DFT results

the reaction Ru(PF2)2(PF3)2* → Ru(PF2)(PF3)2* + PF2* on Ru(0001) was studied in rev-vdW-DF2, where its stretched Ru-P bond length in the TS geometry (bond breaking) equals 3.36 angstrom, its abs(ν_imag) at the TS, rigid slab equals 26 cm^-1, its net atomic Bader charges summed over the adsorbate in the transition state equals -0.35 e and its zero-point energy contribution to the forward activation barrier equals 0.00 eV.
Within rev-vdW-DF2, the reaction RuH2(PF3)2* → RuH2(PF3)* + PF3* on Al-terminated RuAl(100) precovered with 7.4 Al per nm² (1.07 nm² cell) is found to have a stretched Ru-P bond length in the TS geometry (bond breaking) of 2.94 angstrom, an abs(ν_imag) at the TS, rigid slab of 53 cm^-1, a net atomic Bader charges summed over the adsorbate in the transition state of -3.06 e and a zero-point energy contribution to the forward activation barrier of -0.05 eV.